First-principles data

1. MoSeS, sheet: LDA (remark: doubtful) ionization energy 5.53 eV
2. SnGeS₂, atomically thin sheet, uniaxial ΔL/L0 = -1.5% along the in-plane direction orthogonal to a shortest lattice vector: LDA ionization energy 5.09 eV
3. GeInSbTe₄, atomically thin sheet, cell parameters taken from GeBiSbTe₄: PBEsol (remark: doubtful) ionization energy 5.24 eV
4. In₃GaTe₂Se₂, atomically thin sheet, in-plane uniaxial ε = +2%, ⊥ shortest lattice translation, other dimensions kept constant: HSE06 ionization energy 6.07 eV
5. MoSeTe, sheet: PBEsol ionization energy 5.08 eV
6. Sn₃V₂O₈, atomically thin sheet, biaxially strained in plane by +3.6%: revPBE ionization energy 5.47 eV
7. Mo3SSe3Te2, sheet, +1% biaxial strain in its plane: PBEsol (remark: doubtful) ionization energy 5.32 eV
8. WMoSe₄, atomically thin sheet: PBE ionization energy 5.12 eV
9. W₂MoS₃Se₃, atomically thin sheet: PBE (remark: doubtful) ionization energy 5.29 eV
10. SnSiF8, sheet: HSEsol ionization energy 12.44 eV
11. ZrSSe, atomically thin sheet: PBE ionization energy 5.84 eV
12. Ti₂N₂FBr, atomically thin sheet: HSE06 (remark: doubtful) ionization energy 7.09 eV
13. MoTe₂, atomically thin sheet, uniaxial ΔL/L0 = +1.5% along the in-plane direction orthogonal to a shortest lattice vector: HSE06@PBE ionization energy 4.96 eV
14. LiInCl₄, atomically thin sheet: PBE ionization energy 8.05 eV
15. SnGeTe₂, atomically thin sheet: revPBE (remark: doubtful) ionization energy 3.96 eV
16. ZrPtS2Se2, sheet, +1.6% biaxial strain in its plane: HSE06@PBE (remark: doubtful) ionization energy 6.38 eV